Simulation summary

VASP (RPBE) predicts that Rh/Ir(111) at +1% strain, 150 °C has a d-band center of -1.77 eV, a minimum site-exchange energy with the second layer of -0.01 eV, a ΔE for CO adsorption of -1.59 eV and a stretching frequency ν(C–O) for top-site CO of 2033 cm⁻¹. VASP (RPBE) gives the Pd/Pt/Au(111) surface (T = 150 °C) a d-band center of -1.41 eV, a minimum site-exchange energy with the second layer of -0.07 eV, a M–CO stretching frequency of atop CO of 467 cm⁻¹ and a stretching frequency ν(C–O) for top-site CO of 2059 cm⁻¹. RPBE predicts that Rh<sub>3</sub>Ag/Ir/Ru(0001) under +2% strain has a d-band center of -1.62 eV, a minimum site-exchange energy with the second layer of 0.41 eV and an OH adsorption energy relative to the scaling line of 0.02 eV. RPBE gives Pt/Re/Rh(111) under +1% strain at 150 °C a d-band center of -2.88 eV, a minimum site-exchange energy with the second layer of 0.50 eV and a ΔE for CO adsorption of -0.939 eV. VASP (RPBE) predicts that Pd/Ir(111) with an interlayer of Rh and −2% strain on the slab has a d-band center of -2.00 eV, a minimum site-exchange energy with the second layer of 0.49 eV, an OH adsorption energy relative to the scaling line of 0.11 eV and a η<sub>ORR</sub> of 0.586 V. VASP (RPBE) predicts that Ir<sub>3</sub>Zn/Ir(111) (ε = +2%, T = 210 °C) has a d-band center of -1.75 eV, a minimum site-exchange energy with the second layer of -0.43 eV, a ΔE for CO adsorption of -1.86 eV, a M–CO stretching frequency of atop CO of 506 cm⁻¹ and a stretching frequency ν(C–O) for top-site CO of 2037 cm⁻¹. VASP (RPBE) predicts that Rh-covered Ru(0001) has a d-band center of -1.90 eV, a minimum site-exchange energy with the second layer of 0.35 eV, an OH adsorption energy relative to the scaling line of 0.01 eV, a η<sub>ORR</sub> of 1.16 V and a η<sub>HER</sub> of 0.10 V. Our DFT code (PBE) predicts that Pd3Au/Ru(0001) at +1.5% strain, 120 °C has a d-band center of -2.25 eV, a minimum site-exchange energy with the second layer of 1.46 eV, a ΔE for CO adsorption of -1.39 eV, a stretching frequency ν(C–O) for top-site CO of 2061 cm⁻¹ and a Θ_CO of 0.49 ML. Our DFT code (PBE) predicts that Au<sub>3</sub>Pd/Re/Pt(111) at 200 °C has a d-band center of -4.03 eV, a minimum site-exchange energy with the second layer of 0.21 eV, a stretching frequency ν(C–O) for top-site CO of 2061 cm⁻¹ and a desorption temperature of 305 K. VASP (RPBE) predicts that the Rh<sub>3</sub>Au overlayer on Pd(111) has a d-band center of -1.36 eV, a minimum site-exchange energy with the second layer of -0.40 eV, an OH adsorption energy relative to the scaling line of 0.03 eV and a η<sub>ORR</sub> of 1.45 V. VASP (RPBE) predicts that the Rh(111) surface has a d-band center of -1.76 eV, a minimum site-exchange energy with the second layer of 0.00 eV, a η<sub>ORR</sub> of 1.18 V, a η<sub>HER</sub> of 0.17 V and an electrochemical dissolution potential of 0.76 V. RPBE predicts that the Rh<sub>3</sub>Pt overlayer on Rh(111) has a d-band center of -1.78 eV, a minimum site-exchange energy with the second layer of 0.49 eV and an OH adsorption energy relative to the scaling line of 0.06 eV. Our DFT code (PBE) gives the Pt<sub>3</sub>Rh overlayer on Pd/Pt(111) (+2% strain, 50 °C) a d-band center of -2.08 eV, a minimum site-exchange energy with the second layer of -0.33 eV, a ΔE for CO adsorption of -2.09 eV, a M–CO stretching frequency of atop CO of 520 cm⁻¹ and a stretching frequency ν(C–O) for top-site CO of 2039 cm⁻¹. VASP (RPBE) gives Pt/Pd(111) with an interlayer of Ir and −1.2% strain on the slab a d-band center of -2.34 eV, a minimum site-exchange energy with the second layer of 0.23 eV, an OH adsorption energy relative to the scaling line of 0.07 eV, a η<sub>ORR</sub> of 0.625 V and a η<sub>HER</sub> of 0.16 V. Our DFT code (PBE) predicts that Pd/Ru(0001) under −1% strain has a d-band center of -2.39 eV, a minimum site-exchange energy with the second layer of 0.95 eV, an OH adsorption energy relative to the scaling line of -0.09 eV and a η<sub>ORR</sub> of 0.921 V. Our DFT code (PBE) predicts that the Pd/Au/Ag(111) surface (T = 150 °C) has a d-band center of -1.61 eV, a minimum site-exchange energy with the second layer of -0.52 eV, a M–CO stretching frequency of atop CO of 444 cm⁻¹ and a stretching frequency ν(C–O) for top-site CO of 2053 cm⁻¹.